Calculated properties

Crystal, Space group, System, Method, Remark, Total energy with respect to the Pmm2-ordered phase [meV per atom]
Pb2ZrSnO6, "Amm2, No. 38", -, PET-OMAD-S+D3(BJ) (machine-learned potential), -, -8.565
Hf3ZrO8, "Amm2, No. 38", -, revPBE, doubtful: it includes the strain energy of another functional's geometry, -0.035
GaAlPSb, "P2221, No. 17", -, DFT-PBE, doubtful: it includes the strain energy of another functional's geometry, -0.351
Mg4SSeTe2, "Aem2, No. 39", -, DFT (LDA), -, -18.30
Nb4CN3, Pmn21, -, DFT-r2SCAN, doubtful: it includes the strain energy of another functional's geometry, 0.207
TlGaPAs, "P2221, No. 17", -, PBEsol+D3, doubtful: it includes the strain energy of another functional's geometry, 0.082
Pb2ZrGeO6, "Amm2, No. 38", "Amm2 ordered phase, 50% dissimilar pairs", HSEsol, doubtful: it includes the strain energy of another functional's geometry, 16.53
GaAlPBi, "Pm, No. 6", -, DFT (LDA), doubtful: it includes the strain energy of another functional's geometry, 18.81
HgCdSeTe, I-4m2, -, WC, doubtful: it includes the strain energy of another functional's geometry, -1.328
LiNbSO, Imm2, -, r2SCAN+rVV10, doubtful: it includes the strain energy of another functional's geometry, -97.84
In3Al3P3Sb2As, Amm2, -, SCAN, doubtful: it includes the strain energy of another functional's geometry, -7.153
Ga4PAs3, "Amm2, No. 38", -, DFT-PBE, -, 2.111
BaSrTi2O6, "Amm2, No. 38", -, DFT-PBEsol, -, 3.717
Ba2HfTiO6, "Fm-3m, No. 225", -, DFT-PBEsol, "doubtful: the cells may differ in a second way, such as a distortion that only some of them made, so their differences needn't come from the stated change", -0.856
In2SbAs, "P-4m2, No. 115", "P-4m2 ordered phase, 22% dissimilar pairs", DFT-r2SCAN, doubtful: it includes the strain energy of another functional's geometry, -2.691
In4PAs2Sb, "Pm, No. 6", -, vdW-DF-cx, doubtful: it includes the strain energy of another functional's geometry, 4.178
TaNbN2, "Imm2, No. 44", -, DFT (LDA), doubtful: it includes the strain energy of another functional's geometry, 3.726
Ba2ScTaO6, "P4/mmm, No. 123", "P4/mmm ordered phase, 67% dissimilar pairs", HSEsol, doubtful: it includes the strain energy of another functional's geometry, -38.19
Sc2InGaN4, C2, -, PET-OMAD-S (machine-learned potential), -, 6.636
Pb4SSe3, Imma, -, DFT-HSE06, doubtful: it includes the strain energy of another functional's geometry, -0.822
WMo3S8, P63/mmc, -, DFT (LDA), doubtful: it includes the strain energy of another functional's geometry, -0.509
BaSrZr2O6, "Fmm2, No. 42", -, DFT-PBEsol, "doubtful: the cells may differ in a second way, such as a distortion that only some of them made, so their differences needn't come from the stated change", -12.53